[r2SCAN+D3(BJ)] K2Li3I5 (C2/m): ΔE_f = -1.70 eV/atom
[SOGGA11] Ta2TiW3 (Cmmm, no. 65): ΔE_f = -0.02 eV/atom
[PET-OMAD-S (machine-learned potential)] Cs2K2Cd2Te3Se (C2): ΔE_f = -0.72 eV/atom
[PET-OMat-S (machine-learned potential)] Ag2S3 (Fdd2, no. 43) (remark: doubtful: it relaxed to a cell whose proportions differ from the given one's by over 8%): ΔE_f = 0.02 eV/atom